Simulation summary

Crystal & Symmetry & Method & Result \\
\hline
ZnSn(BO3)2 & R-3 & the study of doping limits (r2SCAN, against HSE06's band edges) & depth of the n-type pinning level below the bottom of the conduction band 0.66 eV; p-type dopability limit above the valence band edge 1.91 eV \\
Sr$_{3}$Pt$_{2}$Ga & Pnma & r²SCAN & compression modulus 43 GPa \\